{"compound": "Ta2NbW3", "space_group": "Cmmm", "system": "(001) biaxial strain, ε = -2%", "method": "r²SCAN", "density of states within about 0.2 eV of the Fermi level [states/eV per atom]": 0.696, "energy relative to the unstrained cell [meV/atom]": 12.50, "mean in-plane stress, positive in tension [GPa]": -6.278}
{"compound": "MgHfH3", "space_group": "Cmcm", "method": "PBE", "remark": "doubtful: the k-mesh, or the interpolation on it, may be too coarse", "density of states within about 0.2 eV of the Fermi level [states/eV per atom]": 0.238}
{"compound": "ScBN2", "space_group": "P-6m2", "method": "rev-vdW-DF2", "density of states within about 0.2 eV of the Fermi level [states/eV per atom]": 0.454}
{"compound": "CuInSi", "space_group": "I4mm", "method": "r2SCAN+rVV10", "density of states within about 0.2 eV of the Fermi level [states/eV per atom]": 0.392, "mean Fermi velocity [10⁵ m/s]": 10.70}
{"compound": "Sn5C3", "space_group": "Cm", "method": "PBEsol", "density of states within about 0.2 eV of the Fermi level [states/eV per atom]": 0.233}
{"compound": "VNbC2", "space_group": "R-3m", "method": "PBEsol", "density of states within about 0.2 eV of the Fermi level [states/eV per atom]": 0.495}
{"compound": "TiReS4", "space_group": "P-6m2", "system": "at 6 GPa", "method": "MS2", "density of states within about 0.2 eV of the Fermi level [states/eV per atom]": 0.765}
{"compound": "cupric oxide (CuO)", "space_group": "P6_3mc", "system": "external pressure of 2.5 GPa", "method": "AM05", "density of states within about 0.2 eV of the Fermi level [states/eV per atom]": 1.069, "mean Fermi velocity [10⁵ m/s]": 2.376, "enthalpy relative to the P63/mmc structure [meV/atom]": -155.0}
{"compound": "CoCu3", "space_group": "Cmmm", "system": "(001) biaxial strain, ε = +1.5%", "method": "PBE", "remark": "doubtful: the average over energy may be far from the value at the Fermi level itself, and can even change the other way", "density of states within about 0.2 eV of the Fermi level [states/eV per atom]": 0.683, "spin polarisation near the Fermi level [%]": -48.86}
{"compound": "NiAs-type scandium monotelluride", "system": "optimized from the NiAs prototype", "method": "PBEsol", "density of states within about 0.2 eV of the Fermi level [states/eV per atom]": 0.772, "mean Fermi velocity [10⁵ m/s]": 3.457}
{"compound": "Fe2SbTe", "space_group": "P-6m2", "method": "r²SCAN", "density of states within about 0.2 eV of the Fermi level [states/eV per atom]": 0.889, "mean Fermi velocity [10⁵ m/s]": 2.751, "spin polarisation near the Fermi level [%]": -35.00, "largest spin moment on one atom [μB]": 1.923}
{"compound": "Zr3CN", "space_group": "R-3", "system": "+1.6% uniaxial strain along [0001]", "method": "WC", "density of states within about 0.2 eV of the Fermi level [states/eV per atom]": 0.723}
{"compound": "HfWTiN3", "space_group": "Imm2", "method": "LDA", "density of states within about 0.2 eV of the Fermi level [states/eV per atom]": 0.385}
{"compound": "CuSn4", "space_group": "Ccce", "method": "PBE", "remark": "doubtful", "density of states within about 0.2 eV of the Fermi level [states/eV per atom]": 0.429}
{"compound": "ordered TaAs0.5P0.5", "space_group": "Imm2", "system": "-3% biaxial (001) strain at constant perpendicular cell length", "method": "vdW-DF-C09", "density of states within about 0.2 eV of the Fermi level [states/eV per atom]": 0.128, "energy relative to the unstrained cell [meV/atom]": 49.98, "mean in-plane stress, positive in tension [GPa]": -17.36}
{"compound": "SrLaNi2S6", "space_group": "Fm-3m", "method": "PBEsol", "density of states within about 0.2 eV of the Fermi level [states/eV per atom]": 0.658}